DFT results

COS on 1 ML fcc-site H preadsorbed on Ru(0001), molecular adsorbate, areal density 0.99 nm⁻²
functional: vdW-DF2
remark: partly dissociated, with a bond stretched by over 18%; at best metastable, as a reacted form is lower in r2SCAN+rVV10
length of the shortest adsorbate-to-surface C-Ru bond: 2.09 angstrom